First-principles data

bare Ru(0001) slab, surface Ru atom (bonded to 9 Ru, and to N of the adsorbate; level with the adsorbate-free surface's top heavy atom) beside intact adsorbed aniline, coverage 0.99 × 10¹⁴ cm⁻² | r²SCAN on r²SCAN+rVV10 geometries | ground-state q_Bader(Ru) 0.09 e | Bader charge on Ru in the core-hole state, including the charge of the hole -0.19 e
bare (110) face of RuAl, surface Ru atom (bonded to 6 Al and 4 Ru, and to 2 C of the adsorbate; 0.2 Å above the adsorbate-free surface's top heavy atom) beside intact adsorbed hexafluoroacetylacetone (enol), coverage 1.00 × 10¹⁴ cm⁻² | r²SCAN on r²SCAN+rVV10 geometries | ground-state q_Bader(Ru) -1.39 e | Bader charge on Ru in the core-hole state, including the charge of the hole -1.34 e